DFT results

formula & space group & system & method & remark & result \\
\hline
Ni$_3$GeSe$_4$ & I$\bar{4}$2m & Se$_{i}^{0}$, 32-atom supercell & r2SCAN & doubtful: the cells may differ in a second way, such as a distortion that only some of them made, so their differences needn't come from the stated change & electronic density of states near the Fermi level (within about 0.4 eV) 0.588 states/eV per atom \\
ordered Hf$_{0.75}$Zr$_{0.25}$S$_{1.25}$Te$_{0.75}$ & P3m1 & - & r²SCAN+D3(BJ) & - & electronic density of states near the Fermi level (within about 0.4 eV) 0.199 states/eV per atom \\
CoNiAg$_{14}$ & Cmmm & - & r2SCAN & - & electronic density of states near the Fermi level (within about 0.4 eV) 0.351 states/eV per atom; spin polarization near the Fermi level -1.43 %; largest on-site spin moment 1.984 μ_B \\
LuSc3CS3 & Amm2 & - & TM & - & electronic density of states near the Fermi level (within about 0.4 eV) 0.315 states/eV per atom \\
tetragonal Nb$_4$N$_3$ & - & Ce$_{Nb}$ (4-fold site), Ce doping level: 25% & MS-B86bl & - & electronic density of states near the Fermi level (within about 0.4 eV) 0.819 states/eV per atom \\
MgLa2YO & P4/mmm & neutral La-on-Mg antisite, 40-atom cell & PBEsol & - & electronic density of states near the Fermi level (within about 0.4 eV) 0.854 states/eV per atom \\
La$_6$Pt$_4$CuAuIn$_6$ & P$\bar{6}$2m & - & PBEsol & - & electronic density of states near the Fermi level (within about 0.4 eV) 0.586 states/eV per atom; VRH shear modulus G 35.83 GPa; Hill Young's modulus E$_H$ 95.06 GPa; C$_{11}$ 129.8 GPa; C$_{12}$ 56.85 GPa; C$_{13}$ 81.69 GPa \\
AgAu8Cu6 & R-3 & - & PBEsol & - & electronic density of states near the Fermi level (within about 0.4 eV) 0.323 states/eV per atom; alloy formation enthalpy from the P$\bar{3}$m1 parent compounds Au$_3$Cu$_2$ and Ag$_3$Cu$_2$ -6.874 meV/atom \\
LaY$_2$Fe$_9$ & R$\bar{3}$m & V$_{Y}^{0}$, 36-atom supercell & r2SCAN & - & electronic density of states near the Fermi level (within about 0.4 eV) 0.821 states/eV per atom; spin polarization near the Fermi level -62.58 %; net spin magnetic moment per cell 59.12 μ_B; largest on-site spin moment 2.594 μ_B \\
La$_2$Ni$_4$GeSb$_3$ & P$\bar{4}$m2 & Bi$_{Sb}$ (4-fold site), site fraction 1/12 & r2SCAN & - & electronic density of states near the Fermi level (within about 0.4 eV) 0.522 states/eV per atom \\
Sr$_2$Ir$_5$Ge$_4$ & Fmmm & V$_{Ir}^{0}$ (site 2 of 3), 33-atom supercell & r2SCAN & - & electronic density of states near the Fermi level (within about 0.4 eV) 0.381 states/eV per atom \\
Y$_3$Ir$_2$NiAl$_3$ & P31m & Al$_{i}^{0}$, 27-atom supercell & vdW-DF-cx & - & electronic density of states near the Fermi level (within about 0.4 eV) 0.551 states/eV per atom \\
LaZnSi & P6$_3$/mmc & - & r²SCAN+SOC & - & electronic density of states near the Fermi level (within about 0.4 eV) 0.560 states/eV per atom \\
Mg$_{15}$AgSi$_8$ & Cm & - & HSE06 & - & electronic density of states near the Fermi level (within about 0.4 eV) 0.191 states/eV per atom \\
LaAgZn$_2$ & Fm$\bar{3}$m & Sn$_{Zn}$, site fraction 1/16 & rMS-RPBEl & - & electronic density of states near the Fermi level (within about 0.4 eV) 0.427 states/eV per atom \\
6R-TaS2 & R3m & I substituting for S (site 1 of 4), 6.25% I & HSE06 & doubtful: the cells may differ in a second way, such as a distortion that only some of them made, so their differences needn't come from the stated change & electronic density of states near the Fermi level (within about 0.4 eV) 0.417 states/eV per atom \\
CoPtNi$_2$ & P4/mmm & Fe$_{Ni}$, Fe doping level: 25% & HSE06 & doubtful: the cell isn't fully relaxed & electronic density of states near the Fermi level (within about 0.4 eV) 0.275 states/eV per atom; spin polarization near the Fermi level -39.26 %; net spin magnetic moment per cell 10.93 μ_B; largest on-site spin moment 3.511 μ_B \\
LaPtIn$_3$ & I4mm & Sn$_{In}$ (9-fold site), site fraction 1/15 & HSE12s & - & electronic density of states near the Fermi level (within about 0.4 eV) 0.370 states/eV per atom \\
MnAu$_2$Al & P4/mmm & - & HSE12s & not the ground state & electronic density of states near the Fermi level (within about 0.4 eV) 0.271 states/eV per atom; spin polarization near the Fermi level -20.04 %; largest on-site spin moment 4.566 μ_B \\
CaAu$_6$Zn$_6$ & P6/mmm & Zn$_{Au}^{0}$ (15-fold site), 39-atom supercell & r2SCAN & - & electronic density of states near the Fermi level (within about 0.4 eV) 0.307 states/eV per atom \\
Mg$_5$La$_2$Y & C2/m & - & sX-LDA & - & electronic density of states near the Fermi level (within about 0.4 eV) 0.783 states/eV per atom \\
Sr$_2$MgPd$_4$Si$_3$ & P$\bar{4}$m2 & Mg$_{Si}^{0}$ (5-fold site), 40-atom supercell & PBEsol & - & electronic density of states near the Fermi level (within about 0.4 eV) 0.507 states/eV per atom \\
Ca$_3$GaO & Pm$\bar{3}$m & - & SCAN+rVV10 & - & electronic density of states near the Fermi level (within about 0.4 eV) 0.541 states/eV per atom \\
La$_3$GeS$_2$ & P$\bar{3}$m1 & Bi$_{Ge}$, site fraction 1/4 & HSE06 & - & electronic density of states near the Fermi level (within about 0.4 eV) 0.320 states/eV per atom \\